DFT results

LaYAl₂O₆ (R32) / PBE / mean atomic volume: 11 A^3/atom